Computed values

| Crystal | Case | Functional | Remark | Ground-state Bader charge of C [e] | QTAIM charge of C in the presence of the core hole, including the hole's charge [e] | Bader electrons gained by the adsorbate upon core-hole creation (overestimates the charge transfer) | Initial-state ΔBE(C 1s) range across like atoms (max − min) [eV] |
|---|---|---|---|---|---|---|---|
| a-SiO2 with OH coverage of 4.1 nm⁻² | C atom (in a molecule with no bond to the surface; bonded to 3 H and N; one of 6 alike) of intact adsorbed SiH(NMe2)3, coverage 0.69 per nm² | r2SCAN on r2SCAN+rVV10 geometries | one small patch, and a learned potential made the glass; the surface is metastable, as it has a lower form | 0.31 | -0.80 | 0.07 | 0.62 |